Simulation summary

| Formula | Symmetry | Case | Theory | Volume per atom [Å³ per atom] |
|---|---|---|---|---|
| trigonal TiMo3N4 | P-3m1 | biaxially strained by -2% in the (0001) plane | LDA | 9.2 |